Task: estimate the harmonic transition-state theory on r2SCAN+rVV10//rev-vdW-DF2 result for the reaction Hf(N(CH3)2)N* → HfN* + N(CH3)2* on Hf/N-terminated HfN(100) (remark: the same calculation in rev-vdW-DF2 missed its lab check on barriers; the program warned about an electronic state).
Answer: log10 of the rate constant of the forward reaction in s⁻¹ at 200 °C 2.8, log10 of the rate constant of the forward reaction in s⁻¹ at 300 °C 4.6, log10 of the rate constant of the forward reaction in s⁻¹ at 400 °C 5.8 and log10 of the site-normalized backward rate constant in s⁻¹ at unit coverages, 300 °C 8.5

Task: estimate the rev-vdW-DF2 result for Al(CH3CH(CH2)CH3)3(ad) + TiBr4(ad) → Al(CH3CH(CH2)CH3)3Br(ad) + TiBr3(ad) on γ-TiAl(110) (Al-terminated) (remark: this method missed its lab check; the saddle is only one stage's, and another may be higher; DFT didn't follow the whole path).
Answer: barrier height from the separately adsorbed reactants 0.57 eV

Task: estimate the PBEsol on r2SCAN geometries result for the neutral Mo vacancy (V_{Mo}) in molybdenum disilicide in I4/mmm, No. 139 (rich limits set by the pure elements or spontaneous vacancies, ignoring other compounds) (remark: not checked against measurements; may not be converged with the cell's size).
Answer: defect formation energy (Mo-rich) 3.84 eV and defect formation energy (Si-rich) 2.04 eV

Q: What does harmonic transition-state theory on optB88-vdW//rev-vdW-DF2 give for the bond scission of adsorbed CH3N(CH2)CH2CN(CH3)CH3 that gives CH3N(CH)CH2CN(CH3)CH3* and H* on nickel (111) (remark: the same calculation in rev-vdW-DF2 missed its lab check on barriers)?
A: The log10 of the rate constant of the forward reaction in s⁻¹ at 200 °C is 6.4, the log10 of the rate constant of the forward reaction in s⁻¹ at 300 °C is 7.6, the log10 of the rate constant of the forward reaction in s⁻¹ at 400 °C is 8.4 and the log10 of the site-normalized backward rate constant in s⁻¹ at unit coverages, 300 °C is 7.9.

Task: estimate the LDA result for a 4-layer stack of BN in Ab Bc Cb Bc stacking (sites lettered from the bottom, anions in capitals) (remark: not checked against measurements).
Answer: lattice constant (fixed at the monolayer value) 2.489 Å, potential step ΔV (upper minus lower vacuum) 150.4 mV and 2D electric polarization along the upward surface normal 1.332 pC/m

Q: What does HSE06 give for interstitial Cu in alpha-quartz SiO2 in P3221 (charge +2, spin 1/2, about C1 symmetry, nucleus: O with 2 Si at 1.63 to 1.67 Å, 2.4 Å from the atom with the most spin) (remark: the sign means little, as η is near 1)?
A: The CQ(¹⁷O) is -4.79 MHz and the nuclear quadrupole coupling asymmetry η is 0.92.

Task: estimate the rev-vdW-DF2 result for the reaction CHNH2* → NH2* + CH* on Mo(321) (remark: this method missed its lab check).
Answer: intrinsic activation energy of the surface step, from the adsorbed reactant 0.57 eV

Q: What does PBEsol give for a 4-atom Mo cluster on Ti(0001) (unreacted with the surface) (remark: the same calculation in r2SCAN+rVV10 missed its lab check; includes a change of the slab's own moment; rests on an intact structure that is metastable against reacting with the surface; the program warned about an electronic state; the slab's magnetism may be an artefact)?
A: The energy of the heaped or upright form less the flat-lying form is 1.38 eV.

Q: What does r2SCAN + T-matrix and Boltzmann transport give for a P atom occupying a Ga lattice site (P_{Ga}) in gallium nitride (charge +2, no free-carrier scattering, 1e20 defects/cm³, averaged over directions) (remark: this method missed its lab check on dopants that give free carriers; the defect's scattering is probably a little low)?
A: The lattice thermal conductivity κL at 300 K including only the force-constant perturbation of the defect is 161 W/(m·K).

Task: estimate the RPBE on rescaled rev-vdW-DF2 geometries result for Zn in place of one Si atom 4.1 Å below the Si-terminated NbSi2(10-12) surface (remark: the same calculation in rev-vdW-DF2 missed its lab check on pure metals).
Answer: Zn-for-Si substitution energy vs. solid zinc and silicon 1.16 eV

Task: estimate the r2SCAN with semicore states result for an O atom (bonded to 2 In and 2 Zn at 1.93 to 2.24 Å) in amorphous multicomponent oxide with In, Ga and Zn cations in a mole ratio of 1:1:2 (defect-free, quenched sample 5) (remark: such values missed their lab check; a learned potential made the glass).
Answer: oxygen-17 quadrupolar coupling C_Q 2.27 MHz

Task: estimate the optB88-vdW//r2SCAN+rVV10 result for the reaction imidazole → N2C3H3* + H* (by N-H scission, with the H going to the surface's N) on bare TiN(100) (1.16 nm² cell) (remark: r2SCAN+rVV10 missed its lab check on barriers; its electronic state is in doubt).
Answer: energy barrier with respect to the adsorbed state 0.94 eV

Task: estimate the r2SCAN+rVV10//rev-vdW-DF2 result for the elementary step CHCCHC(C)CHC* + * → CCHC(C)CHC* + CH* on Ru(10-11) (remark: not checked against measurements).
Answer: ΔE of reaction with adsorbates at infinite separation -1.11 eV

Q: What does PBE0-D3(BJ)//ωB97X-D3(BJ) give for the reaction IrCl3(g) + e⁻ → IrCl2⁺(g) + Cl(g) + 2e⁻ (remark: not checked against measurements)?
A: The thermochemical threshold Eth(0 K) is 12.34 eV.

Q: What does rev-vdW-DF2 give for the PF adsorbate on a Ni/Si-terminated NiSi(010) slab (bulk axes b < a < c)?
A: The net QTAIM charge on the adsorbate is -0.92 e, the adsorption-induced work function change at a coverage of one adsorbate per 1.16 nm² is 0.22 eV and the top harmonic vibrational frequency of the adsorbed species is 735 1/cm.

Q: What does LDA give for wz-AlN:Zn,Ti with 8.33% Zn and 8.33% Ti as percentages of all cation sites ((0001) film at -1% biaxial strain, one quasi-random Al40Zn4Ti4N48 cell) (remark: the same calculation in HSE06 missed its lab check)?
A: The calculated E_gap (counting any defect levels) is 1.77 eV.